We ran optB88-vdW on monoclinic Mg₃GeC₂N₆ in No. 12 (remark: doubtful: it includes the strain energy of another functional's geometry) and found that its ΔH_f is -0.59 eV atom⁻¹. Experiment gives unstrained Ga2O3 (β, C2/m) a thermal conductivity of 21 W/(m K). When monoclinic gallium(III) oxide (under uniaxial strain of +1% in the [010] direction) is calculated with r2SCAN, the softest optical mode frequency at q = 0 (negative if unstable) is 110.7 1/cm, the mean κ_lat (T = 300 K) is 16.33 W m⁻¹ K⁻¹ and the directionally averaged lattice thermal conductivity at 300 K without isotope scattering is 16.48 W m⁻¹ K⁻¹. We ran HSE06 on tetragonal HfZnCu₂S₄ in No. 121 (ε_biax = +1.6% in the (001) plane, all other strains zero) and found that its calculated energy gap is 2.36 eV. When rhombohedral ordered SrS₀.₂₅Se₀.₇₅ in No. 166 is calculated with r²SCAN50+SOC, the calculated smallest valence-to-conduction band gap at the same k-point is 6.057 eV. When trigonal Zn₂Pb₂S₃Te in No. 156 is calculated with r2SCAN, the mean atomic volume is 28.4 Å3/atom. We ran B3PW91 on orthorhombic Al₂GaAs₃ in No. 21 (in the GaAl₂P₃ lattice) and found that its calculated energy gap is 2.33 eV. When cubic SnCu₂ in No. 225 is calculated with WC, the density of electronic states g(E) within roughly 0.2 eV on either side of the Fermi level is 0.386 states/eV per atom and the mean carrier speed at the Fermi energy is 10.99 10⁵ m/s. We ran HSE06 on monoclinic Cu₃Sc₂YO₆ in No. 12 and found that its mean atomic volume is 13.6 Å3/atom. We ran LDA on chalcopyrite TlAgSe₂ and found that its single-crystal elastic constant C44 is 20.16 GPa, its Voigt-Reuss-Hill Poisson ratio ν_VRH is 0.385, its polycrystalline longitudinal elastic wave velocity v_l is 3.230 km/s, its v_t (polycrystal) is 1.396 km/s and its elastic Debye temperature θ_D is 155.0 K. When Nb3Te in Pm-3n is calculated with HSE06, the density of electronic states g(E) within roughly 0.2 eV on either side of the Fermi level is 0.478 states/eV per atom. We ran BEEF-vdW on tetragonal HfAl₂ZnN₄ in No. 121 (remark: without LO-TO splitting) and found that its ω_max(Γ) is 734 1/cm. We ran PET-OMat-S (machine-learned potential) on orthorhombic NiIrGeSi in No. 31 and found that its ΔH_f is -0.47 eV atom⁻¹. We ran PBEsol on tetragonal Sn₃AgEu in No. 107 and found that its softest optical mode frequency at q = 0 (negative if unstable) is 34.26 1/cm. When hexagonal HfTi₂C in No. 194 (in the Ti₂AlC lattice) is calculated with r2SCAN, the average nearest-neighbor distance ⟨d_NN⟩ is 2.296 Å and the average distance from the Hf site to its 12 nearest neighbors is 2.975 Å. When trigonal ordered MgS₀.₅Se₀.₅ in No. 156 is calculated with PBEsol, the energy relative to the R3̄m phase is 53.27 meV atom⁻¹. We ran PET-OMat-S (machine-learned potential) on ZrTi5N6 in P4/mmm and found that its mean atomic volume is 10.1 Å3/atom. When MoMn2Al in Fm-3m (-3% biaxial strain in the (001) plane) is calculated with PBEsol+SOC, the calculated energy gap is 0.00 eV. We ran PBEsol on tetragonal As₂O₂Se in No. 139 and found that its calculated energy gap is 0.00 eV. We ran PET-OMAD-S (machine-learned potential) on tetragonal barium calcium tungstate in No. 87 and found that its single-crystal elastic constant C44 is 32.04 GPa, its Voigt-Reuss-Hill Poisson ratio ν_VRH is 0.311, its polycrystalline longitudinal elastic wave velocity v_l is 5.236 km/s, its v_t (polycrystal) is 2.741 km/s and its elastic Debye temperature θ_D is 373.2 K. We ran PBEsol on tetragonal PdTi₂Mg₂ in No. 139 and found that its mean atomic volume is 17.7 Å3/atom. We ran HSE06 on tetragonal TiSi₄C₅ in No. 82 (ε_biax = +3.6% in the (001) plane) and found that its calculated smallest valence-to-conduction band gap at the same k-point is 2.959 eV. When rhombohedral magnesium cyanamide in No. 166 is calculated with LDA, the mean electronic dielectric constant ε_∞ is 3.363, the long-wavelength refractive index n_∞ averaged over polarisation directions is 1.834 and the refractive index difference n_e − n_o is 0.541. We ran optPBE-vdW on M-type lutetium tantalate (under uniaxial strain of -1% in the [001] direction) and found that its calculated smallest valence-to-conduction band gap at the same k-point is 4.140 eV. When trigonal Y₂CN₂O₂ in No. 164 is calculated with r2SCAN (remark: doubtful: two programs disagree under PBEsol), the lattice thermal conductivity in the c direction at 300 K is 6.826 W m⁻¹ K⁻¹.